According to r²SCAN, iron cadmium boride (Fe3Cd2B2) (space group Cmmm) (remark: doubtful: it includes the strain energy of another functional's geometry) has a heat of formation of 0.10 eV per atom.